Calculated properties

When the etch step (*O)Si(OH)3 + H2O(g) + NH3(g) → *OH + NH3(g) + Si(OH)4(g) (H2O breaking the last Si-O back bond, with NH3 as the proton's relay; once the site has reacted with 2 H2O) on (101) surface of α-cristobalite SiO$_2$ with a single-silanol density of 4.9 nm⁻² (1.63 nm² surface cell) is calculated with HSE06-D3(BJ)//r2SCAN+rVV10 with a ωB97M-V cluster correction (remark: not checked against measurements), the co-adsorption energy of both molecules before reaction (negative if bound) is -1.22 eV, the reaction energy (from the separated reactants to the separated products) is 0.71 eV, the reaction energy (from the separated reactants to the adsorbed products, before desorption) is -0.85 eV and the desorption energy of both gaseous products is 1.56 eV.